DFT results

When MnNi6Cu (space group P4/mmm) is calculated with MACE-MPA-0 (machine-learned potential), the lowest optical phonon at the zone centre (negative if imaginary) is 140.7 cm⁻¹.
We ran MACE-MPA-0 (machine-learned potential) on PtRu5Al6 (space group Cmmm) and found that its lowest optical phonon at the zone centre (negative if imaginary) is 110.5 cm⁻¹.
When GaBPAs (space group R3m) ((0001) plane strained biaxially by +1.2%) is calculated with hybrid DFT (HSE06), the lowest optical phonon at the zone centre (negative if imaginary) is 107.4 cm⁻¹.
When Y2PdMn3Sn4 (space group P-4m2) is calculated with PET-OMat-S (machine-learned potential), the lowest optical phonon at the zone centre (negative if imaginary) is 25.74 cm⁻¹.